Simulation summary

Compound & Space group & Case & Method & Result \\
\hline
SrCuCrTe3 & P21/m & - & r2SCAN+rVV10 shifted to the HSE06 gap & calculated E_onset − E_g 0.19 eV; direct absorption onset at α = 10 μm⁻¹ 1.51 eV; 589 nm absorption coefficient due to k-conserving transitions 26 per μm; maximum theoretical PV efficiency for a 0.5-micrometer-thick absorber (direct absorption only) 13.9 % \\
Ni2PtSn & P4/mmm & - & r2SCAN meta-GGA & plasma frequency 2.38 eV; root-mean-square Fermi velocity 2.94 ×10⁵ m/s; electrical resistivity times electron MFP 26.2 ×10⁻¹⁶ Ω m²; ħω_p,min 2.22 eV; max. plasma freq. 2.46 eV; figure of merit ρλ along the optimal transport axis 26.0 ×10⁻¹⁶ Ω m² \\
RhGeSb & P21/c & - & r2SCAN meta-GGA & DOS at the Fermi level (SOC included) 0.47 per eV per atom \\
Ag4Zn2Al3 & C2/m & - & r2SCAN meta-GGA & imaginary part of the dielectric constant due to interband transitions at 3 eV 13; imaginary part of the dielectric constant due to interband transitions at 5 eV 2.7 \\
thulium(III) iodide (TmI3) & C2/m & - & r2SCAN+rVV10 shifted to the HSE06 gap & RI (λ = 589 nm, ⊥ ab plane) 2.14; refractive index n along [100] at λ = 589 nm 2.19; index of refraction for b-polarized light (589 nm) 2.19 \\
Y3ScIn2 & Cmmm & - & r2SCAN meta-GGA & yttrium 4d density of states at the Fermi energy per eV per yttrium atom 0.66; scandium 3d density of states at the Fermi energy per eV per scandium atom 1.41; indium 5s density of states at the Fermi energy per eV per indium atom 0.017; indium 5p density of states at the Fermi energy per eV per indium atom 0.35 \\
Rb2ZrCl8 & C2/m & - & HSE06 hybrid DFT & calculated bandgap energy 4.17 eV \\
PbIn2ThBr8 & P2/m & - & r2SCAN+rVV10 & shortest Th–Br bond length 2.79 Å; shortest Pb–Br bond length 2.97 Å; shortest In–Br bond length 3.04 Å \\
Mg2Zn3Sn & P63/mmc & - & r2SCAN meta-GGA & zinc 3d density of states at the Fermi energy per eV per zinc atom 0.007; tin 5s density of states at the Fermi energy per eV per tin atom 0.030; tin 5p density of states at the Fermi energy per eV per tin atom 0.37 \\
MnPt8 & I4/mmm & - & r2SCAN meta-GGA & volume 15.1 A^3/atom \\
KLiNp2Se4 & Cmcm & recoil-free γ-ray resonance absorption by neptunium-237 & r2SCAN+rVV10 & δ(Np) relative to NpAl2 24 mm/s \\
Y2Ir4ZnSi3 & P-4m2 & - & r2SCAN meta-GGA & unscreened free-electron (Drude) plasma energy 3.90 eV; smallest principal Drude plasma energy ħω_p 3.15 eV; lowest volume plasmon energy E_p 19.16 eV; absorptance averaged over the solar spectrum in the opaque limit 45 %; luminous transmittance of a 10 nm thick film 22 %; hyperbolic spectral bandwidth Δ(ħω) 0.00 eV \\
K3CePa3Se8 & R-3m & - & r2SCAN+rVV10 & D(E_F) 0.47 per eV per atom \\
TlAg2UCl8 & P-1 & - & r2SCAN+U shifted to the HSE06 gap & calculated E_onset − E_g 0.02 eV; direct absorption onset at α = 10 μm⁻¹ 4.11 eV; 589 nm absorption coefficient due to k-conserving transitions 2.6 per μm; maximum theoretical PV efficiency for a 0.5-micrometer-thick absorber (direct absorption only) 29.3 % \\
Rb2K2PuO6 & C2/m & - & r2SCAN shifted to the HSE06 gap + spin-orbit coupling & calculated E_onset − E_g 0.04 eV; direct absorption onset at α = 10 μm⁻¹ 4.12 eV; 589 nm absorption coefficient due to k-conserving transitions 0.00 per μm; maximum theoretical PV efficiency for a 0.5-micrometer-thick absorber (direct absorption only) 10.2 % \\
CaGeSe2 & P21/m & - & r2SCAN+rVV10 & b-axis hole effective mass 0.14 m₀; effective hole mass parallel to a 0.40 m₀; effective hole mass along the ab-plane normal 23 m₀ \\